Relaxed structures from a DFT study of these cases:
- a 2-atom Ir cluster on Si(111), with one CH3 on each top Si atom
- a single Ir adatom on Si(111), with one CH3 on each top Si atom
- a 3-atom Ir cluster on Si(111), with one CH3 on each top Si atom
- a 4-atom Ir cluster on Si(111), with one CH3 on each top Si atom
- a 5-atom Ir cluster on Si(111), with one CH3 on each top Si atom
- a 6-atom Ir cluster on Si(111), with one CH3 on each top Si atom

They can include metastable forms and reference structures, such as a clean host or a free molecule. Learned potentials proposed many of the starting structures, and made any amorphous part.

A slab (C9H36Ir4Si54), relaxed in r2SCAN+rVV10 with the first 27 atoms held:
103
Lattice="11.531 0 0 -5.7655 9.9861 0 0 0 29.4" pbc="T T F"
H 1.919 1.111 2
H 5.762 1.111 2
H 9.606 1.111 2
H -0.003 4.44 2
H 3.841 4.44 2
H 7.684 4.44 2
H -1.925 7.769 2
H 1.919 7.769 2
H 5.762 7.769 2
Si 1.919 1.111 3.496
Si 5.762 1.111 3.496
Si 9.606 1.111 3.496
Si -0.003 4.44 3.496
Si 3.841 4.44 3.496
Si 7.684 4.44 3.496
Si -1.925 7.769 3.496
Si 1.919 7.769 3.496
Si 5.762 7.769 3.496
Si 3.841 0.002 4.28
Si 7.684 0.002 4.28
Si 11.528 0.002 4.28
Si 1.919 3.33 4.28
Si 5.762 3.33 4.28
Si 9.606 3.33 4.28
Si -0.003 6.659 4.28
Si 3.841 6.659 4.28
Si 7.684 6.659 4.28
Si -1.922 3.35 6.625
Si 1.943 3.313 6.587
Si 5.776 3.379 6.638
Si 3.829 6.645 6.631
Si -3.852 6.679 6.648
Si -0.02 6.662 6.633
Si -5.751 9.974 6.645
Si -1.916 9.978 6.628
Si 1.906 9.985 6.629
Si 0.019 2.227 7.345
Si 3.872 2.218 7.373
Si 7.686 2.227 7.382
Si 1.896 5.513 7.351
Si -1.945 5.554 7.444
Si -0.007 8.879 7.441
Si 3.835 8.867 7.394
Si 5.757 5.603 7.489
Si -3.825 8.888 7.476
Si 0.152 2.182 9.665
Si 3.868 2.257 9.708
Si 7.635 2.273 9.711
Si 1.824 5.426 9.659
Si 3.403 8.828 9.712
Si -2.005 5.458 9.801
Si 0.014 8.795 9.793
Si 5.676 5.636 9.871
Si -3.85 8.828 9.852
Ir 5.519 9.877 10.498
Si 2.057 1.073 10.642
Si -0.067 4.35 10.563
Si 7.555 4.415 10.605
Si 3.769 4.454 10.554
Ir 1.737 7.491 10.562
Si -1.915 7.663 10.631
Si 5.539 0.989 10.728
Ir 7.743 0.254 10.885
Si 9.659 1.7 10.853
Si 5.738 7.627 11.17
Ir 3.638 8.535 12.133
C 3.724 4.546 12.448
C 2.195 1.335 12.518
C 7.644 4.149 12.494
C -0.032 4.465 12.456
C -1.702 7.719 12.526
C 5.496 1.11 12.639
Si 10.364 0.496 12.675
H 7.913 3.11 12.699
H 0.057 5.515 12.743
H 3.706 5.603 12.729
H 3.113 1.841 12.803
H 7.437 6.662 12.769
H -0.651 7.917 12.755
H 1.36 1.945 12.855
H 0.817 3.934 12.882
H -0.946 4.057 12.89
H 2.838 4.076 12.869
H 4.603 4.087 12.901
C 6.51 7.218 12.861
H 2.138 0.383 13.048
H 5.306 2.131 12.972
H 6.686 4.357 12.971
H 8.393 4.784 12.967
H -1.982 6.782 13.009
H -2.301 8.514 12.97
H 4.741 0.445 13.056
H 6.462 0.8 13.059
H 6.711 8.149 13.394
H 5.817 6.626 13.463
H 1.866 7.027 13.466
C 2.507 7.876 13.73
H 1.881 8.646 14.19
C -0.556 1.042 14.367
H -0.189 2.069 14.39
H 3.228 7.537 14.489
H 0.215 0.373 14.752
H 10.11 0.968 15.032

A slab (C9H36Ir4Si54), relaxed in r2SCAN+rVV10 with the first 27 atoms held:
103
Lattice="11.531 0 0 -5.7655 9.9861 0 0 0 29.4" pbc="T T F"
H 1.919 1.111 2
H 5.762 1.111 2
H 9.606 1.111 2
H -0.003 4.44 2
H 3.841 4.44 2
H 7.684 4.44 2
H -1.925 7.769 2
H 1.919 7.769 2
H 5.762 7.769 2
Si 1.919 1.111 3.496
Si 5.762 1.111 3.496
Si 9.606 1.111 3.496
Si -0.003 4.44 3.496
Si 3.841 4.44 3.496
Si 7.684 4.44 3.496
Si -1.925 7.769 3.496
Si 1.919 7.769 3.496
Si 5.762 7.769 3.496
Si 3.841 0.002 4.28
Si 7.684 0.002 4.28
Si 11.528 0.002 4.28
Si 1.919 3.33 4.28
Si 5.762 3.33 4.28
Si 9.606 3.33 4.28
Si -0.003 6.659 4.28
Si 3.841 6.659 4.28
Si 7.684 6.659 4.28
Si 0.047 0.009 6.634
Si 5.731 3.295 6.628
Si 9.557 3.33 6.614
Si 1.96 3.366 6.625
Si -0.021 6.65 6.647
Si 3.855 6.712 6.64
Si 7.627 6.655 6.609
Si -1.905 9.946 6.614
Si 1.952 9.977 6.65
Si 0 2.268 7.281
Si 3.828 2.162 7.414
Si 7.648 2.211 7.44
Si -1.998 5.549 7.38
Si 5.722 5.503 7.423
Si 1.945 5.599 7.426
Si -3.813 8.851 7.428
Si 0.03 8.866 7.428
Si 3.907 8.926 7.482
Si 0.106 2.692 9.563
Si 3.652 1.828 9.734
Si -2.236 5.425 9.718
Si 7.477 2.111 9.801
Si 5.798 5.525 9.785
Si 2.003 5.892 9.787
Si -3.701 8.796 9.772
Si 0.113 8.804 9.78
Si 4.114 8.969 9.841
Ir -0.067 4.972 10.262
Ir 1.503 1.058 10.406
Ir 2.353 3.657 10.428
Ir 9.528 2.947 10.471
Si 5.954 7.689 10.545
Si 5.636 0.992 10.606
Si -1.75 7.613 10.582
Si 2.159 8.016 10.639
Si 7.487 4.319 10.773
Si 10.608 0.856 11.017
Si 4.126 4.727 11.125
Si 1.381 2.46 12.209
Si -0.544 3.801 12.169
C 6.124 7.737 12.44
C 5.711 1.123 12.497
C -1.848 7.786 12.467
C 1.984 7.878 12.526
C 7.422 4.335 12.67
H -4.914 8.673 12.712
H -2.136 8.813 12.705
C 10.054 0.563 12.83
H 5.385 2.118 12.807
H 6.743 6.909 12.784
H 1.353 7.016 12.758
H 8.963 0.531 12.852
H 6.734 0.986 12.854
H -2.613 7.133 12.885
H -0.895 7.561 12.947
H 1.519 8.77 12.946
H 5.072 0.386 12.984
H 7.926 3.437 13.03
C 4.15 5.026 12.993
H 2.952 7.743 13.01
H 5.168 7.684 12.957
H 6.409 4.336 13.058
H 7.945 5.199 13.078
H 3.151 5.377 13.259
H 4.674 9.626 13.258
H 4.891 5.72 13.376
H 10.37 1.387 13.475
H 4.282 4.058 13.483
H 3.191 1.614 13.706
C 2.19 2.021 13.847
C -0.979 4.548 13.843
H -1.608 5.433 13.799
H 1.577 1.264 14.345
H -0.04 4.816 14.336
H 2.248 2.893 14.503
H -1.475 3.798 14.466

A slab (C9H36Ir5Si54, net moment 1 μB), relaxed in r2SCAN+rVV10 with the first 27 atoms held:
104
Lattice="11.531 0 0 -5.7655 9.9861 0 0 0 29.4" pbc="T T F"
H 1.919 1.111 2
H 5.762 1.111 2
H 9.606 1.111 2
H -0.003 4.44 2
H 3.841 4.44 2
H 7.684 4.44 2
H -1.925 7.769 2
H 1.919 7.769 2
H 5.762 7.769 2
Si 1.919 1.111 3.496
Si 5.762 1.111 3.496
Si 9.606 1.111 3.496
Si -0.003 4.44 3.496
Si 3.841 4.44 3.496
Si 7.684 4.44 3.496
Si -1.925 7.769 3.496
Si 1.919 7.769 3.496
Si 5.762 7.769 3.496
Si 3.841 0.002 4.28
Si 7.684 0.002 4.28
Si 11.528 0.002 4.28
Si 1.919 3.33 4.28
Si 5.762 3.33 4.28
Si 9.606 3.33 4.28
Si -0.003 6.659 4.28
Si 3.841 6.659 4.28
Si 7.684 6.659 4.28
Si 7.7 0.029 6.532
Si 11.516 0.002 6.637
Si 1.939 3.317 6.649
Si -1.924 3.383 6.625
Si 3.837 6.618 6.627
Si 7.673 6.618 6.625
Si 3.866 0.004 6.659
Si 5.761 3.291 6.653
Si 0.013 6.701 6.682
Si -3.85 8.843 7.331
Si 3.799 8.865 7.294
Si -0.023 2.246 7.374
Si 7.729 2.195 7.4
Si 1.914 5.536 7.444
Si 5.757 5.508 7.442
Si 3.845 2.193 7.514
Si -1.923 5.596 7.48
Si 0.079 8.958 7.454
Si 3.445 8.722 9.582
Si -3.918 8.906 9.63
Si 0.958 9.46 9.634
Si 7.742 1.776 9.728
Si -0.199 2.587 9.672
Si 5.669 5.216 9.781
Si -2.095 5.545 9.848
Si 1.938 5.531 9.798
Si 3.86 2.111 9.895
Si 1.119 1.02 10.623
Si 7.595 4.104 10.562
Si -0.064 4.667 10.632
Si 9.818 1.133 10.715
Ir 5.475 9.124 10.651
Si 3.667 4.256 10.921
Ir 3.872 6.707 10.946
Si 1.732 7.588 11.029
Si -2.226 7.701 10.957
Si 5.423 0.946 11.178
Ir 3.131 0.22 11.257
Si 6.143 6.953 11.274
Ir -0.2 8.593 11.619
C 7.64 4.324 12.448
Ir -3.955 8.135 12.434
C 0.011 4.37 12.499
C 9.734 1.263 12.618
H 7.28 1.738 12.659
H 0.552 3.443 12.704
C 3.561 3.779 12.746
H 8.115 5.281 12.664
C 6.238 1.48 12.8
H 3.461 2.707 12.881
H -0.99 4.289 12.926
H 6.636 4.348 12.876
H 9.104 0.455 12.999
H 10.736 1.109 13.022
H 9.359 2.209 13
H 8.195 3.545 12.961
H 0.523 5.19 13.001
C 3.741 6.872 13.136
H 5.715 2.326 13.242
H 2.703 4.278 13.198
H 4.442 4.138 13.279
C 3.083 0.408 13.378
H 3.84 7.925 13.399
H 6.197 0.643 13.504
H 2.792 6.498 13.52
H -1.081 6.729 13.522
C -0.429 7.6 13.488
H 4.54 6.32 13.629
H 2.374 1.161 13.722
H 4.052 0.588 13.844
H 0.527 7.337 13.941
H -3.006 9.435 13.85
H -0.901 8.379 14.099
C -3.959 7.29 14.309
H 7.127 6.297 14.354
H -2.947 7.242 14.724
H -4.555 7.969 14.935

A slab (C9H36Ir5Si54), relaxed in r2SCAN+rVV10 with the first 27 atoms held:
104
Lattice="11.531 0 0 -5.7655 9.9861 0 0 0 29.4" pbc="T T F"
H 1.919 1.111 2
H 5.762 1.111 2
H 9.606 1.111 2
H -0.003 4.44 2
H 3.841 4.44 2
H 7.684 4.44 2
H -1.925 7.769 2
H 1.919 7.769 2
H 5.762 7.769 2
Si 1.919 1.111 3.496
Si 5.762 1.111 3.496
Si 9.606 1.111 3.496
Si -0.003 4.44 3.496
Si 3.841 4.44 3.496
Si 7.684 4.44 3.496
Si -1.925 7.769 3.496
Si 1.919 7.769 3.496
Si 5.762 7.769 3.496
Si 3.841 0.002 4.28
Si 7.684 0.002 4.28
Si 11.528 0.002 4.28
Si 1.919 3.33 4.28
Si 5.762 3.33 4.28
Si 9.606 3.33 4.28
Si -0.003 6.659 4.28
Si 3.841 6.659 4.28
Si 7.684 6.659 4.28
Si 3.837 0.007 6.64
Si 1.895 3.297 6.608
Si 5.765 3.32 6.628
Si 9.593 3.336 6.631
Si -3.808 6.689 6.619
Si 3.888 6.696 6.582
Si 5.631 9.932 6.641
Si 0.038 6.719 6.658
Si 1.929 9.959 6.664
Si 1.974 5.531 7.291
Si -0.034 2.183 7.378
Si 3.815 2.229 7.393
Si 7.685 2.201 7.414
Si -1.875 5.576 7.381
Si 5.815 5.558 7.378
Si -3.904 8.928 7.355
Si -0.007 8.929 7.529
Si 3.761 8.793 7.664
Si 2.751 5.998 9.414
Si -0.167 2.03 9.704
Si 3.738 2.471 9.714
Si 5.892 5.324 9.707
Si -2.037 5.777 9.697
Si -4.046 9.068 9.681
Si 7.727 2.149 9.753
Si -0.208 9.125 9.911
Ir 3.309 8.45 10.06
Ir 1.471 3.57 10.413
Si 5.502 7.884 10.384
Si 7.863 4.347 10.544
Si 9.506 0.772 10.568
Si 5.637 1.42 10.573
Si -2.176 7.963 10.555
Si 1.898 1.197 10.712
Ir 4 4.54 10.725
Si -0.22 5.096 10.927
Ir 1.967 6.127 11.535
Si 1.338 8.35 11.514
Ir 5.67 6.221 11.936
C 9.752 1.27 12.394
C 5.489 1.864 12.425
C 8.146 4.3 12.421
Si 3.741 7.399 12.38
C -2.287 7.79 12.437
C 1.748 0.734 12.547
H 10.206 2.26 12.46
H 5.227 2.928 12.464
H 9.155 3.906 12.555
Si 1.021 4.356 12.636
H -3.281 7.413 12.698
H -4.27 9.665 12.668
H -1.534 7.094 12.816
H 10.424 0.561 12.874
H 4.688 1.312 12.917
H 7.445 3.647 12.936
H 8.133 5.28 12.892
H -2.158 8.75 12.937
H 0.959 1.327 13.003
H 8.817 1.288 12.958
H 6.402 1.724 12.998
H 2.672 0.932 13.094
C 0.876 9.082 13.199
H -0.185 9.315 13.224
H 1.421 9.982 13.473
H 1.072 8.314 13.947
C 5.853 5.961 13.998
C 3.862 8.37 13.998
H 3.27 9.277 14.016
H 6.2 4.932 14.142
H 4.903 8.622 14.209
C 1.033 3.578 14.335
H 6.64 6.634 14.363
H 0.251 2.828 14.461
H 2.005 3.119 14.533
H 4.968 6.112 14.614
H 3.504 7.72 14.8
H 0.875 4.377 15.062

A slab (C9H36Ir5Si54), relaxed in r2SCAN+rVV10 with the first 27 atoms held:
104
Lattice="11.531 0 0 -5.7655 9.9861 0 0 0 29.4" pbc="T T F"
H 1.919 1.111 2
H 5.762 1.111 2
H 9.606 1.111 2
H -0.003 4.44 2
H 3.841 4.44 2
H 7.684 4.44 2
H -1.925 7.769 2
H 1.919 7.769 2
H 5.762 7.769 2
Si 1.919 1.111 3.496
Si 5.762 1.111 3.496
Si 9.606 1.111 3.496
Si -0.003 4.44 3.496
Si 3.841 4.44 3.496
Si 7.684 4.44 3.496
Si -1.925 7.769 3.496
Si 1.919 7.769 3.496
Si 5.762 7.769 3.496
Si 3.841 0.002 4.28
Si 7.684 0.002 4.28
Si 11.528 0.002 4.28
Si 1.919 3.33 4.28
Si 5.762 3.33 4.28
Si 9.606 3.33 4.28
Si -0.003 6.659 4.28
Si 3.841 6.659 4.28
Si 7.684 6.659 4.28
Si 1.756 3.668 6.53
Si 5.794 3.304 6.622
Si 9.52 3.309 6.631
Si 7.642 6.433 6.604
Si 3.903 6.695 6.643
Si -0.092 6.793 6.638
Si -5.671 9.98 6.625
Si -2.037 9.977 6.622
Si 2.064 9.929 6.666
Si -0.012 2.311 7.312
Si 1.885 5.815 7.401
Si 5.714 5.449 7.509
Si -1.892 5.503 7.475
Si 4.011 8.856 7.542
Si 7.742 2.102 7.578
Si 3.391 2.517 7.598
Si -3.519 8.462 7.558
Si 0.179 8.903 7.621
Ir 5.355 1.287 7.727
Ir 1.853 0.744 8.043
Si 0.018 2.106 9.637
Si 2.08 5.35 9.705
Ir -1.789 9.733 9.69
Si 4.56 2.101 9.845
Ir 2.326 2.938 9.779
Si -1.768 5.349 9.837
Si 7.895 1.986 9.942
Si 5.886 5.372 9.87
Si -3.692 8.235 9.85
Si 3.851 8.68 9.919
Ir -5.567 9.737 9.931
Si 0.358 8.509 9.953
Si 7.829 4.242 10.639
Si 0.224 4.251 10.648
Si 2.158 0.793 10.847
Si 4.069 4.213 10.811
Si 2.185 7.377 10.814
Si -1.614 7.508 10.83
Si 6.113 0.691 10.913
Si 9.793 0.932 10.852
Si 5.828 7.495 10.881
C 0.162 4.273 12.545
C 7.825 4.28 12.544
C 2.163 0.8 12.738
C 9.745 0.991 12.748
C 4.061 4.299 12.704
C 2.164 7.435 12.703
C -1.69 7.479 12.723
C 6.046 0.755 12.809
C 5.857 7.443 12.777
H 0.675 3.395 12.939
H 8.505 3.522 12.936
H 6.828 4.069 12.935
H -0.867 4.269 12.908
H 0.658 5.159 12.945
H 8.143 5.251 12.926
H 2.584 8.383 13.045
H 5.012 0.666 13.145
H 8.726 1.028 13.134
H 1.176 1.076 13.115
H 2.893 1.518 13.119
H 10.275 1.873 13.115
H 4.551 3.401 13.09
H 3.032 4.289 13.068
H 4.577 5.168 13.11
H -1.187 6.603 13.131
H 2.742 6.623 13.143
H 1.138 7.367 13.068
H -2.727 7.463 13.066
H 6.38 8.331 13.137
H -1.215 8.373 13.13
H -3.353 9.796 13.127
H 10.244 0.11 13.157
H 6.44 1.708 13.169
H 6.365 6.557 13.16
H 4.848 7.465 13.192
H 0.857 9.938 13.271

A slab (C9H36Ir6Si54), relaxed in r2SCAN+rVV10 with the first 27 atoms held:
105
Lattice="11.531 0 0 -5.7655 9.9861 0 0 0 29.4" pbc="T T F"
H 1.919 1.111 2
H 5.762 1.111 2
H 9.606 1.111 2
H -0.003 4.44 2
H 3.841 4.44 2
H 7.684 4.44 2
H -1.925 7.769 2
H 1.919 7.769 2
H 5.762 7.769 2
Si 1.919 1.111 3.496
Si 5.762 1.111 3.496
Si 9.606 1.111 3.496
Si -0.003 4.44 3.496
Si 3.841 4.44 3.496
Si 7.684 4.44 3.496
Si -1.925 7.769 3.496
Si 1.919 7.769 3.496
Si 5.762 7.769 3.496
Si 3.841 0.002 4.28
Si 7.684 0.002 4.28
Si 11.528 0.002 4.28
Si 1.919 3.33 4.28
Si 5.762 3.33 4.28
Si 9.606 3.33 4.28
Si -0.003 6.659 4.28
Si 3.841 6.659 4.28
Si 7.684 6.659 4.28
Si 0.032 0.038 6.617
Si 7.69 0.025 6.63
Si -1.897 3.307 6.649
Si 3.767 6.548 6.559
Si 0.011 6.626 6.638
Si 7.664 6.669 6.635
Si -1.986 9.933 6.595
Si 5.805 3.298 6.679
Si 1.931 3.353 6.667
Si 3.878 8.866 7.202
Si 3.859 2.156 7.317
Si -0.03 8.888 7.284
Si -1.944 5.53 7.388
Si 5.745 5.561 7.402
Si 0.012 2.223 7.518
Si 7.737 2.211 7.52
Si -3.893 8.852 7.527
Si 1.832 5.497 7.644
Ir 3.994 7.072 8.833
Ir 1.374 2.947 9.498
Si 4.957 9.13 9.537
Si 3.825 1.88 9.627
Si -0.06 8.962 9.581
Si -1.936 5.479 9.718
Si 5.854 5.751 9.793
Si -0.39 1.459 9.874
Si 7.731 2.227 9.926
Ir 1.845 5.664 10.026
Si 2.009 8.014 10
Si -3.925 8.737 9.969
Ir 5.561 3.458 10.416
Si 3.361 4.086 10.442
Si -1.846 7.689 10.505
Si -0.026 4.499 10.645
Si 1.921 0.978 10.735
Si 5.805 1.026 10.685
Si 7.749 4.475 10.781
Si 9.296 0.953 11.377
Ir 3.726 8.643 11.407
Ir 4.344 5.923 11.593
Si 5.929 7.775 11.619
Si 2.259 6.88 12.12
C -1.523 7.607 12.364
C -0.161 4.13 12.489
H -0.521 7.198 12.487
C 5.793 0.771 12.556
C 2.135 1.271 12.594
C 7.898 4.753 12.642
H 2.717 2.185 12.747
H -0.752 3.245 12.699
H -1.546 8.584 12.846
H 0.64 9.892 12.824
H 4.777 0.628 12.919
H 0.854 3.955 12.852
H 7.426 5.705 12.885
H -2.218 6.944 12.874
H 6.195 1.66 13.043
H -2.603 4.768 12.989
H -0.582 4.971 13.042
H 2.637 0.451 13.104
H 1.159 1.415 13.063
C 9.183 1.611 13.154
H 7.345 3.984 13.18
H 8.966 2.662 13.303
C 6.753 8.226 13.267
H -3.702 8.359 13.258
H 5.233 4.298 13.521
H 8.404 1.016 13.633
C 4.638 5.212 13.555
H -5.248 9.151 13.605
H 10.123 1.363 13.656
C 1.548 6.895 13.862
H 3.676 4.954 14.006
H 6.498 7.446 13.987
H 0.879 7.742 14.019
H 1.034 5.978 14.146
H 5.132 5.927 14.215
H 2.413 7.027 14.517

A slab (C9H36Ir6Si54), relaxed in r2SCAN+rVV10 with the first 27 atoms held:
105
Lattice="11.531 0 0 -5.7655 9.9861 0 0 0 29.4" pbc="T T F"
H 1.919 1.111 2
H 5.762 1.111 2
H 9.606 1.111 2
H -0.003 4.44 2
H 3.841 4.44 2
H 7.684 4.44 2
H -1.925 7.769 2
H 1.919 7.769 2
H 5.762 7.769 2
Si 1.919 1.111 3.496
Si 5.762 1.111 3.496
Si 9.606 1.111 3.496
Si -0.003 4.44 3.496
Si 3.841 4.44 3.496
Si 7.684 4.44 3.496
Si -1.925 7.769 3.496
Si 1.919 7.769 3.496
Si 5.762 7.769 3.496
Si 3.841 0.002 4.28
Si 7.684 0.002 4.28
Si 11.528 0.002 4.28
Si 1.919 3.33 4.28
Si 5.762 3.33 4.28
Si 9.606 3.33 4.28
Si -0.003 6.659 4.28
Si 3.841 6.659 4.28
Si 7.684 6.659 4.28
Si 1.919 3.337 6.635
Si 9.512 3.288 6.59
Si 0.034 6.52 6.615
Si 7.681 6.65 6.593
Si -1.866 9.963 6.584
Si 1.986 9.983 6.642
Si 0.05 0.094 6.724
Si 5.705 3.354 6.652
Si 3.818 6.698 6.664
Si -3.762 8.851 7.345
Si -1.982 5.493 7.376
Si 0.073 8.804 7.369
Si 3.83 2.139 7.549
Si 7.57 2.177 7.521
Si -0.075 2.364 7.534
Si 5.742 5.623 7.457
Si 3.908 8.925 7.529
Si 1.972 5.525 7.555
Si 1.968 3.058 9.41
Si 0.215 7.431 9.471
Si 4.938 3.607 9.573
Si -3.022 9.053 9.554
Si -1.977 5.003 9.684
Si 0.185 9.843 9.733
Si 8.922 2.465 9.794
Si 5.933 6.185 9.759
Ir 3.98 1.156 9.913
Ir 6.699 2.097 9.926
Ir -0.414 3.143 9.9
Si 3.883 9.084 9.927
Ir 1.719 5.639 9.991
Ir 1.203 0.774 10.102
Si -1.855 7.219 10.518
Si 7.357 4.42 10.575
Si 6.121 8.483 10.6
Si 2.061 7.899 10.878
Si 10.581 1.033 10.965
Si 3.914 5.852 10.979
Ir 3.282 3.586 11.273
Si 0.881 4.131 11.667
Si 5.159 2.148 11.777
Si 2.503 1.429 11.875
C -1.502 7.481 12.358
C 6.543 8.114 12.416
C 7.611 4.534 12.454
H -3.944 8.398 12.519
H -1.286 8.536 12.543
H -0.628 6.89 12.632
C 1.727 8.474 12.649
H 1.045 9.325 12.628
H 6.45 7.063 12.675
C 10.099 1.017 12.791
H 8.29 3.738 12.772
H 8.039 5.491 12.751
C 4.039 6.384 12.813
H 9.029 1.231 12.861
H 6.664 4.401 12.984
H -2.332 7.176 12.995
H 4.216 7.435 13.022
H 5.979 8.702 13.138
H 2.649 8.806 13.123
H 10.283 0.063 13.287
H -0.892 1.801 13.325
H 4.847 5.807 13.269
H 3.107 6.075 13.289
H 1.289 7.687 13.262
C 0.29 4.407 13.44
C 5.614 1.641 13.541
H -0.771 4.664 13.468
C 2.361 0.795 13.641
H 6.699 1.675 13.657
H 5.277 0.63 13.778
H -2.936 9.809 13.801
H 1.305 0.705 13.905
H 0.867 5.204 13.917
H 0.442 3.499 14.029
H 2.823 1.522 14.311
H 5.164 2.328 14.259
